Computed values

crystal & symmetry & system & method & remark & result \\
\hline
A15 PdV3 & - & Ru incorporated on the Pd sublattice (Ru_Pd), on 1 of 8 sublattice sites & HSE06 & - & substitution energy -1.2 eV \\
Al6Ni3Pt(11-20) slab & No. 156 & 4.1 Å thin film & HSE06 & - & calculated band gap 0.0 eV \\
Ti7ZrN8 & No. 65 & - & r²SCAN & - & lattice constant a 6.064 Å; lattice constant b 8.562 Å; lattice constant c 6.062 Å \\
orthorhombic MnKF3 & No. 62 & Fe incorporated on the Mn sublattice (Fe_Mn), on 1 of 8 sublattice sites & r²SCAN & not the ground state & substitution energy 1.7 eV \\
Cu2CdSiTe4 & Aem2 & - & LDA & doubtful: it includes the strain energy of another functional's geometry & formation energy 0.0 eV/atom \\
InSc2Y3N6 & No. 12 & - & PET-OMat-S (machine-learned potential) & - & bulk modulus 165 GPa \\
InP & - & (100) thin film, thickness of about 14 Å, with substitution of the outermost P by N & LDA & - & ionization energy 5.2 eV \\
LaRhGa4SiGe & P4mm & - & PBEsol & - & density of states within about 0.4 eV of the Fermi level 0.342 states/eV per atom; shear modulus (Hill average) 35.50 GPa; Young's modulus (Hill average) 95.06 GPa; highest zone-centre vibration of the computed cell 376.1 cm⁻¹; energy of mixing from LaRhGa4Si2 and LaRhGa4Ge2 in the P4/mmm structure -0.105 meV/atom; Poisson's ratio (Hill average) 0.339 \\